Q: What does GGA-PBEsol give for ordered InAs0.2Sb0.8 (No. 119)?
A: The theoretical E_LUMO − E_HOMO is 0.000 eV.

Task: estimate the GGA-PBEsol result for C substituting for N (site 1 of 3) in Y2Sc3N5 (Immm) (10% C).
Answer: theoretical E_LUMO − E_HOMO 0.000 eV

Q: What does GGA-PBEsol give for the point defect C_N (site 3 of 3) in scandium indium nitride Sc5InN6 (No. 164) (1 in 18)?
A: The theoretical E_LUMO − E_HOMO is 0.000 eV.

Task: estimate the GGA-PBEsol result for the neutral point defect As_In (next to 4 Sb) in AlIn2Sb2As (No. 156) (24-atom cell).
Answer: theoretical E_LUMO − E_HOMO 0.000 eV

Task: estimate the LDA result for ordered Cd0.25Zn0.75O (No. 156).
Answer: theoretical E_LUMO − E_HOMO 0.084 eV

Q: What does LDA give for the neutral point defect V_S (site 1 of 5) in Sn3Pb3S5Se (No. 8) (36-atom cell)?
A: The theoretical E_LUMO − E_HOMO is 0.000 eV.

Task: estimate the revTPSS result for the neutral point defect Si_Ge (site 4 of 4) in ordered Sn0.25Si0.25Ge0.5 (No. 1) (32-atom cell).
Answer: theoretical E_LUMO − E_HOMO 0.000 eV

Q: What does GGA-PBE give for the neutral point defect V_Ga (next to 2 Bi and 2 P) in Ga3P2Bi (No. 119) (30-atom cell)?
A: The theoretical E_LUMO − E_HOMO is 0.000 eV.